At the r2SCAN meta-GGA level, H interstitial in amorphous In-Ga-O (In:Ga = 1:2) (q = -1, d(H–In) = 1.87 Å, d(H–Ga) = 1.90 Å, d<sub>min</sub>(H···O) = 2.58 Å) (remark: a learned potential made the glass; this method's wavenumbers just missed their lab check) shows a highest harmonic vibrational frequency of H of 1397 1/cm and a Bader atomic charge of H of -0.45 e.

At the r2SCAN+rVV10 level, a 4-atom copper cluster supported on hydroxylated α-Al<sub>2</sub>O<sub>3</sub>(0001) bearing 15.3 bridging OH per square nanometre (lowest in energy among the flat-lying isomers) (remark: the flat form isn't level) shows a minimum Cu-Cu interatomic distance in the cluster of 2.29 Å, a shortest distance to a surface O atom of 2.02 Å, a sum of the Bader charges of the cluster atoms of 0.05 e, a Σm_Hirshfeld over the cluster atoms (spin only) of 0.0 Bohr magnetons and a cluster–support adhesion energy, E<sub>adh</sub> (gas-phase cluster fixed in the adsorbed geometry as reference, positive for binding) of 2.58 eV.

According to RPBE//r2SCAN+rVV10, the reaction O(surface) + 2 HCl(g) → 2 Cl(surface) + H2O(g) on rutile TiO<sub>2</sub> with 7.8 substitutions per nm² (2 Cl for one O) on its originally clean (110) facet (surface unit cell of 1.15 nm²) (remark: not checked against measurements; a rebuilt layer, which a real surface needn't reach; sensitive to the slab's thickness) has a mean energy change of the reaction on going from zero to this coverage of 0.26 eV and an average ΔE of reaction over the coverage range from 5.2 per nm² to the present coverage of 0.90 eV.

At the r2SCAN+rVV10 on r2SCAN geometries level, an extra Pb atom in porous OSG (SiCOH) with CH3:Si = 2:3 (averaged over the lowest-energy site in each cell) (remark: not checked against measurements; the glass is a bond-switching model) shows an ε(2+/+) − E<sub>v</sub> of 1.72 eV and an ε(+/0) − E<sub>v</sub> of 3.45 eV.

At the transition-state theory on HSE06-D3(BJ)//r2SCAN+rVV10 level, the reaction N-H* + SiMe2(tBu)(NMe2) → N-SiMe2(tBu)* + HNMe2 (SiMe2(tBu)(NMe2) = (tert-butyl)(dimethylamino)dimethylsilane) on amorphous Si<sub>3</sub>N<sub>4</sub>, surface groups: 4.3 NH<sub>2</sub>/nm² + 4.3 NH/nm² (cell footprint 1.16 nm², gas pressure set to 10 Pa) (remark: r2SCAN+rVV10 missed its lab check on sticking probabilities; its edge-sharing tetrahedra may be unusually reactive; one patch of a glass that a learned potential made; the slab has a lower form) shows a log10(net TOF / s⁻¹) at 150 °C, without competing reactions of -13.8, a log10(net TOF / s⁻¹) at 250 °C, without competing reactions of -11.8, a log10(net TOF / s⁻¹) at 350 °C, without competing reactions of -10.5 and a log10(net TOF / s⁻¹) at 450 °C, without competing reactions of -9.4.

At the RPBE level, Y on Zr's site in rock-salt ZrN in Fm-3m (remark: not checked against measurements) shows a diagonal component of the isotropic elastic dipole tensor, P<sub>11</sub> = P<sub>22</sub> = P<sub>33</sub> (positive for lattice expansion) of 6.3 eV.

According to r2SCAN meta-GGA, Mg on Ni's site in Ni2Al3 in P-3m1 (remark: not checked against measurements) has an E<sub>f</sub> − E<sub>f</sub>,min for Mg sites, Ni-rich limit bounded by zero native defect formation energy of 1.55 eV, an E<sub>f</sub> − E<sub>f</sub>,min for Mg sites, Al-rich limit bounded by zero native defect formation energy of 0.31 eV and a relative formation energy of Mg (most stable site = 0) at chemical potentials midway between the two limits of 0.80 eV.

At the DFT (PBEsol) level, a Σ19 (116)[1-10] symmetric tilt bicrystal of bcc Mo with Ti at the grain boundary (solute concentration per unit boundary area: 1.63 nm⁻²) (remark: the same calculation in r2SCAN missed its lab check) shows a most negative segregation energy among the sites, from the most stable site in bulk Mo (negative = attractive) of -0.09 eV.

According to r2SCAN on HSE06 geometries, Ga substituting for Si (GaSi) in 4H-SiC (4H polytype, charge 0, spin 1/2, on the hexagonal site of Si, about C1 symmetry, nucleus: C with 3 Si at 1.85 to 1.87 Å and 1 Ga at 2.01 Å, 3.26 Å from the atom with the most spin) has a N↑ − N↓ in the atom's Voronoi cell of 0.095 electrons.

According to HSE06 (partly with r2SCAN force constants) + T-matrix and Boltzmann transport, Zr on B's site in BN in F-43m (charge +1, no free-carrier scattering, 1e20 defects/cm³) (remark: the same calculation in r2SCAN missed its lab check on dopants that give free carriers; the defect's scattering is probably a little low; from a small supercell, whose images affect the defect strongly) has a κ<sub>L</sub> at 200 K of 343 W/mK, a κ<sub>L</sub> at 400 K of 277 W/mK and a κ<sub>L</sub> at 600 K of 250 W/mK.

At the DFT (PBEsol) level, Fe-doped tetragonal (P42/nmc) ZrO<sub>2</sub> with Fe on 18.8% of cation sites and compensating vacancies on 4.69% of O sites (relaxed lattice parameters and positions (zero stress), one Zr<sub>26</sub>Fe<sub>6</sub>O<sub>61</sub> SQS, no configurational averaging) (remark: not checked against measurements; the tetragonal cell is distorted, and is tetragonal only on average) shows a one third of the trace of the optical dielectric tensor of 5.99.

At the RPBE//rev-vdW-DF2 level, HCHO adsorbate on Al-terminated γ-TiAl (110) (remark: the same calculation in rev-vdW-DF2 missed its lab check on binding energies) shows a harmonic-oscillator adsorption free energy at 10 Pa, 200 °C of 0.10 eV, a harmonic-oscillator adsorption free energy at 10 Pa, 300 °C of 0.36 eV and a harmonic-oscillator adsorption free energy at 10 Pa, 400 °C of 0.62 eV.

According to scalar-relativistic ωB97M-V, a two-atom system of uncharged Ge and La in free space (lowest electronic state found, relative to the separated-atom limit) (remark: not checked against measurements) has a pair potential V(r) at r = 1.3 Å of 60.77 eV, a pair potential V(r) at r = 1.4 Å of 40.52 eV, a pair potential V(r) at r = 1.5 Å of 26.45 eV, a pair potential V(r) at r = 1.6 Å of 16.82 eV, a pair potential V(r) at r = 1.8 Å of 5.744 eV and a pair potential V(r) at r = 2 Å of 0.645 eV.

At the r2SCAN meta-GGA level, an O atom (bonded to 1 In and 2 Ga; 2.03 Å from the defect) at interstitial H (charge -1; as a hydroxyl; nearest metals Zn at 2.6 Å, In at 2.6 Å, In at 2.7 Å, Ga at 2.8 Å and Ga at 3.1 Å) in non-crystalline In–Ga–Zn oxide with [In]:[Ga]:[Zn] = 4:2:3 (remark: such values missed their lab check; a learned potential made the glass; it may ionize in a larger cell; metals trap two of the electrons, and in HSE06 such forms are almost never as stable as charge +1) shows a ¹⁷O QCC (C_Q) of -4.41 MHz and an asymmetry parameter η of the electric field gradient tensor of 0.75.

At the LAK on r2SCAN geometries level, an O atom (bonded to 3 In; 2.27 Å from the defect) at an O vacancy holding two H (charge +2; as one H on metal and a hydroxyl; the missing O was bonded to 4 In; nearest metals In at 2.0 Å, In at 2.3 Å, In at 2.4 Å, In at 2.7 Å and In at 3.6 Å) in non-crystalline In–Ga–Zn oxide with [In]:[Ga]:[Zn] = 2:1:1 (remark: such values missed their lab check; a learned potential made the glass) shows a ¹⁷O QCC (C_Q) of 4.35 MHz.

At the DFT (PBEsol) level, the Al adatom on Al-terminated D022 Al3Hf(112) (top atoms shifted to the lowest form found in the cut's own cell) (remark: not checked against measurements) shows an E<sub>form</sub>^eff (T = 300 °C, vs. bulk crystal at exact stoichiometry) of 0.55 eV.